r²SCAN run on VFeCoRh (space group Pmmm) (remark: doubtful) finished: E_f = -0.21 eV per atom
r²SCAN run on Cr2GaC MAX phase (space group P63/mmc), +2% uniaxial strain along [0001] finished: mean transverse strain ε_trans = -0.563 %
r²SCAN run on Rh₃GaGe₂ (space group P6/mmm) finished: electronic DOS in a window of about ±0.2 eV centered on the Fermi energy = 0.380 states/eV per atom
rigid-ion Morse (force field) run on titanium orthosilicate (space group Cmmm) finished: B0 = 268 GPa
BEEF-vdW run on ZrTi₄Ir (space group C2/m), under biaxial strain of +0.75% in the (001) plane finished: electronic DOS in a window of about ±0.2 eV centered on the Fermi energy = 1.243 states/eV per atom, energy relative to the unstrained structure = 0.958 meV per atom, mean in-plane stress (negative in compression) = 1.591 GPa
LDA run on InZnVF₆ (space group P312), FM state finished: volume per atom = 14.4 A^3/atom
MACE-MPA-0 (machine-learned potential) run on CeTi₂B₂ (space group I4/mmm) (remark: without LO-TO splitting) finished: highest optical phonon frequency at Γ = 667 cm⁻¹
evGW0@r2SCAN run on Cs₃H₂F (space group Immm) finished: computed energy band gap = 5.54 eV